Computed values

Within transition-state theory on optB88-vdW//r2SCAN+rVV10, the reaction PhCOOH → C7H5O2* + H* (by C-H scission; PhCOOH = benzoic acid) on clean Mo(110) (cell footprint 1.12 nm², gas pressure set to 10 Pa) (remark: r2SCAN+rVV10 missed its lab check on sticking probabilities; with estimated vibrations) is found to have a log10 of the first-order rate constant for reaction of the adsorbed species, in s⁻¹, at 250 °C of 4.6.

Within r2SCAN ΔSCF on r2SCAN+rVV10 geometries, a Cl atom (in AlClH2N; bonded to Al; accepting an H bond from N) of the adsorbed product of the step N-AlMeCl* + NH3 → N-AlCl(NH2)* + CH4 (earlier: AlMe2Cl monomer binds at N-H and loses Me as CH4) on NH2- and NH-covered beta-phase Si3N4(0001) (6.0 and 6.0 per nm², respectively) (coverage = 0.67/nm2) (remark: not checked against measurements; the product may have lower forms) is found to have a core-level Cl 2p3/2 binding-energy shift (relative to Cl bonded to Al in gaseous AlMe2Cl) of -2.80 eV, an initial-state part of the Cl 2p3/2 shift (relative to Cl bonded to Al in gaseous AlMe2Cl) of -1.64 eV and a final-state (screening) part of the Cl 2p3/2 shift (relative to Cl bonded to Al in gaseous AlMe2Cl) of -1.16 eV.

a 4-atom Cu cluster on Si(111), with one CH3 on each top Si atom (lowest heaped or upright form) was studied in r2SCAN+rVV10, where its shortest Cu-Cu distance in the cluster equals 2.24 Å, its shortest bond length to surface H equals 1.91 Å, its net atomic charge summed over the cluster, Bader method equals 0.02 e, its net Hirshfeld spin moment of the cluster equals 0.0 μ_B and its metal–support adhesion energy of the whole cluster, with the free cluster held in its adsorbed shape (positive if bound) equals 1.02 eV.

A substitutional Mo impurity at the Ga site (Mo_Ga) in cubic gallium monophosphide (defect density 1e20 cm-3, +1 charge state, 2 unpaired spins, electron-phonon scattering not included) was studied in HSE06 (partly with r2SCAN force constants) + T-matrix and Boltzmann transport (remark: the same calculation in r2SCAN missed its lab check on dopants that give free carriers; the defect's scattering is probably a little low; leaves out scattering by the defect's spin or reorientation; from a small supercell, whose images affect the defect strongly), where its phonon heat conductivity at a temperature of 200 K equals 94.2 W/mK, its phonon heat conductivity at a temperature of 400 K equals 50.5 W/mK and its phonon heat conductivity at a temperature of 600 K equals 34.5 W/mK.

an isolated pair of neutral S and Hf atoms (lowest electronic state found, head-on collision, by centre-of-mass energy) was studied in scalar-relativistic LDA (remark: not checked against measurements), where its internuclear separation at closest approach for E = 1000 eV equals 0.574 Å and its internuclear separation at closest approach for E = 3000 eV equals 0.4059 Å.

Within HSE06-D3(BJ)//r2SCAN+rVV10, the reaction GeH4(g) + H* → GeH3* + H2(g) (exchange with a surface group; the molecule's Ge atom gives one of its own H atoms to the leaving group, and takes the surface's) at a surface Ge atom next to Si on Si(001)-2x1:H (2.36 nm² supercell) (remark: not checked against measurements) is found to have an E_ads before reaction (negative = bound) of -0.30 eV, an energy change on going from the separated reactants to the separated products of -0.53 eV, a reaction energy excluding product desorption (separated reactants to adsorbed products) of -0.57 eV and an E_des (product) of 0.04 eV.

Within r2SCAN+rVV10, the reaction [C4H3N]H* + HfCp(NMe2)3 → [C4H3N]Hf(C5H5)(NMe2)2* + HNMe2 (HfCp(NMe2)3 = (cyclopentadienyl)tris(dimethylamido)hafnium) at a full inhibitor layer of pyrrole (bound by pyrrole → C4H4N* + ½ H2; 4.7 per nm²) on bare W(110) (1.48 nm² cell) (remark: not checked against measurements) is found to have a reaction energy to the adsorbed products, relative to the separated reactants of 0.29 eV and a ΔEr for non-interacting reactants going to non-interacting products of 0.47 eV.

a 5-layer stack of WSe2 in AbA CaC AbA BcB CbC stacking (site letters run upward through the stack, cations lowercase and anions uppercase) was studied in rev-vdW-DF2 with spin-orbit coupling (remark: not checked against measurements), where its valence band edge Ev at the zone centre relative to the vacuum above the top surface equals -5.071 eV, its fraction of the VBM probability density in layer 1 from the bottom equals 1 %, its fraction of the VBM probability density in layer 2 from the bottom equals 10 %, its fraction of the VBM probability density in layer 3 from the bottom equals 32 %, its fraction of the VBM probability density in layer 4 from the bottom equals 44 % and its fraction of the VBM probability density in layer 5 from the bottom equals 13 %.

Within ωB97M(2)//PBE0-D3(BJ), the gas-phase reaction [SnBr2]2 → 2 SnBr2 is found to have an enthalpy of dissociation at 298 K of 105.6 kJ mol⁻¹.

HCl adsorbed on Si-terminated C54-TiSi2(111) was studied in optB88-vdW//rev-vdW-DF2 (remark: the same calculation in rev-vdW-DF2 missed its lab check), where its adsorption energy, with more negative values meaning stronger binding equals -0.26 eV.

Within r2SCAN+rVV10, one NH3 molecule in porous organosilicate glass (SiCOH) with a CH3:Si ratio of 2:3 (Si27C18O45H54 model) (TS at the bottleneck of a single cell, center 1.95 Å from the nearest atom of the guest-free glass, closest contact d(H···H) = 2.35 Å) (remark: the glass is a bond-switching model; what the saddle joins is unconfirmed; one of the path's saddles is unconfirmed, so the barrier may be too low; a lower path may be missing) is found to have a q_Bader(molecule) of 0.01 e, a r_max (longest bond in the molecule) of 1.019 Å, a max. atomic displ. (host atoms) of 1.33 Å and a distortion energy of the glass matrix of 0.06 eV.

O on N's site next to a vacancy of Ga in wurtzite GaN (P63mc) (charge -1, spin 1/2, about C1 symmetry) was studied in r2SCAN on HSE06 geometries, where its net spin magnetization summed over all Ga sites equals -0.02 electrons, its net spin magnetization summed over all N sites equals 1.02 electrons and its net spin magnetization summed over all O sites equals 0.00 electrons.